formula  space group  case  theory  distance from the W atom to its nearest neighbour, Ge (charge -2) [Å]  displacement of the W atom from the lattice site (charge -2) [Å]
Ge4Se3S  #2  W dopant on a Ge site (WGe), an ordered alloy, on the 2i site with 1 S + 2 Se neighbours at a mean 2.53 Å  r2SCAN+rVV10  2.47  0.85